{"formula": "PbLu2I2", "sg": "P-3m1", "xc": "optB86b-vdW", "magnetization M [Bohr magnetons per atom]": 0.0}
{"formula": "NaMo₃S₃", "sg": "No. 74", "xc": "r2SCAN+rVV10", "mass density [g/cm³]": 4.67, "atomization energy per atom [eV/atom]": 4.87, "electronic DOS g(E_F) [per eV per atom]": 0.029}